DFT results

Crystal; System; Method; Remark; Result
amorphous Ga-Zn mixed oxide with a molar Ga-to-Zn ratio of 5:1; "Ga atom (bonded to 4 O; to 5 O without the defect; 2.02 Å from the defect) at an O vacancy (charge 0; the missing O was bonded to 3 Ga; nearest metals Ga at 1.4 Å, Ga at 1.6 Å, Ga at 2.0 Å, Ga at 2.8 Å and Zn at 3.1 Å)"; LAK on r²SCAN geometries; "such values missed their lab check; a learned potential made the glass"; ⁷¹Ga C_Q 15.8 MHz
amorphous form of Ga₂O₃; "Ga atom (bonded to 5 O; 2.42 Å from the defect) at interstitial H (charge -1; as a hydroxyl; nearest metals Ga at 2.4 Å, Ga at 2.4 Å, Ga at 2.9 Å, Ga at 3.3 Å and Ga at 3.4 Å)"; r2SCAN meta-GGA; "such values missed their lab check; a learned potential made the glass; metals trap two of the electrons; includes a lasting rearrangement of the glass"; "⁷¹Ga C_Q -25.0 MHz; electric-field-gradient (EFG) asymmetry η 0.57"
amorphous In-Ga mixed oxide with a molar In-to-Ga ratio of 1:5; "Ga atom (bonded to 5 O; 3.54 Å from the defect) at an O vacancy (charge +2; the missing O was bonded to 1 In and 2 Ga; nearest metals Ga at 2.1 Å, In at 2.3 Å, Ga at 3.1 Å, Ga at 3.5 Å and In at 3.6 Å)"; LAK on r²SCAN geometries; "such values missed their lab check; a learned potential made the glass"; ⁷¹Ga C_Q 18.0 MHz
amorphous Ga-Zn mixed oxide with a molar Ga-to-Zn ratio of 1:1; "Ga atom (bonded to 4 O; 3.59 Å from the defect) at an O vacancy (charge 0; the missing O was bonded to 2 Ga and 1 Zn; nearest metals Ga at 1.6 Å, Zn at 1.7 Å, Ga at 2.8 Å, Zn at 3.0 Å and Ga at 3.2 Å)"; HSE06 on r²SCAN geometries; "such values missed their lab check; a learned potential made the glass"; ⁷¹Ga C_Q -15.1 MHz